{"formula": "Nb4VMo5", "sg": "P4/mmm", "xc": "r2SCAN meta-GGA", "Nb 4d orbital occupancy per atom": 4.2, "EF-referenced center of mass of the occupied Nb 4d partial DOS [eV]": -2.15, "V 3d orbital occupancy per atom": 3.8, "EF-referenced center of mass of the occupied V 3d partial DOS [eV]": -1.50, "Mo 4d orbital occupancy per atom": 5.3, "EF-referenced center of mass of the occupied Mo 4d partial DOS [eV]": -2.03}
{"formula": "Bi₃GaZr₅", "sg": "P6₃/mcm", "xc": "r2SCAN meta-GGA", "Zr 4d orbital occupancy per atom": 3.3, "EF-referenced center of mass of the occupied Zr 4d partial DOS [eV]": -2.12, "Ga 4s orbital occupancy per atom": 1.1, "EF-referenced center of mass of the occupied Ga 4s partial DOS [eV]": -6.89, "Ga 4p orbital occupancy per atom": 2.3, "EF-referenced center of mass of the occupied Ga 4p partial DOS [eV]": -2.71}
{"formula": "PSc₆Te₅", "sg": "C2/m", "xc": "r2SCAN meta-GGA", "Te 5p orbital occupancy per atom": 4.7, "EF-referenced center of mass of the occupied Te 5p partial DOS [eV]": -4.01}
{"formula": "I₆K₃NaRb₂", "sg": "C2/m", "xc": "r2SCAN+rVV10", "Rb 4p orbital occupancy per atom": 6.0, "mean energy of the filled rubidium 4p states measured from the valence band edge [eV]": -9.36, "K 3p orbital occupancy per atom": 6.0, "mean energy of the filled potassium 3p states measured from the valence band edge [eV]": -12.34, "I 5p orbital occupancy per atom": 5.7, "mean energy of the filled iodine 5p states measured from the valence band edge [eV]": -0.61}
{"formula": "Cu₃Ga₂La₂", "sg": "C2/m", "xc": "r2SCAN meta-GGA", "Ga 4s orbital occupancy per atom": 1.2, "EF-referenced center of mass of the occupied Ga 4s partial DOS [eV]": -6.18, "Ga 4p orbital occupancy per atom": 2.5, "EF-referenced center of mass of the occupied Ga 4p partial DOS [eV]": -2.09}
{"formula": "indium tellurate", "sg": "P4₂/mnm", "xc": "r2SCAN meta-GGA", "In 5s orbital occupancy per atom": 0.5, "mean energy of the filled indium 5s states measured from the valence band edge [eV]": -5.28, "In 5p orbital occupancy per atom": 0.7, "mean energy of the filled indium 5p states measured from the valence band edge [eV]": -3.59, "Te 5s orbital occupancy per atom": 0.7, "mean energy of the filled tellurium 5s states measured from the valence band edge [eV]": -9.57}
{"formula": "FeMnTe₄", "sg": "P2/m", "xc": "r2SCAN+rVV10", "Te 5p orbital occupancy per atom": 4.4, "EF-referenced center of mass of the occupied Te 5p partial DOS [eV]": -3.08}
{"formula": "CaO₆TeV", "sg": "P-31c", "xc": "r2SCAN meta-GGA", "O 2p orbital occupancy per atom": 5.0, "mean energy of the filled oxygen 2p states measured from the valence band edge [eV]": -3.97}
{"formula": "C₁₇H₁₅ClO₂S", "sg": "P-1", "xc": "r2SCAN+rVV10", "S 3p orbital occupancy per atom": 2.7, "mean energy of the filled sulfur 3p states measured from the valence band edge [eV]": -5.02, "Cl 3p orbital occupancy per atom": 5.0, "mean energy of the filled chlorine 3p states measured from the valence band edge [eV]": -3.32}
{"formula": "AlCu₂Y", "sg": "P6₃/mmc", "xc": "r2SCAN meta-GGA", "Y 4d orbital occupancy per atom": 2.2, "EF-referenced center of mass of the occupied Y 4d partial DOS [eV]": -2.31, "Cu 3d orbital occupancy per atom": 9.7, "EF-referenced center of mass of the occupied Cu 3d partial DOS [eV]": -3.45, "Al 3p orbital occupancy per atom": 2.7, "EF-referenced center of mass of the occupied Al 3p partial DOS [eV]": -2.68}
{"formula": "CCoLi₃O₇P", "sg": "P2₁/m", "xc": "r2SCAN+U", "Co 3d orbital occupancy per atom": 7.2, "mean energy of the filled cobalt 3d states measured from the valence band edge [eV]": -2.15, "C 2p orbital occupancy per atom": 1.4, "mean energy of the filled carbon 2p states measured from the valence band edge [eV]": -6.34, "P 3p orbital occupancy per atom": 1.1, "mean energy of the filled phosphorus 3p states measured from the valence band edge [eV]": -5.78}
{"formula": "AsGeNi", "sg": "Pmn2₁", "xc": "r2SCAN meta-GGA", "Ni 3d orbital occupancy per atom": 8.8, "EF-referenced center of mass of the occupied Ni 3d partial DOS [eV]": -2.66, "Ge 4s orbital occupancy per atom": 1.6, "EF-referenced center of mass of the occupied Ge 4s partial DOS [eV]": -8.39, "Ge 4p orbital occupancy per atom": 2.6, "EF-referenced center of mass of the occupied Ge 4p partial DOS [eV]": -3.60}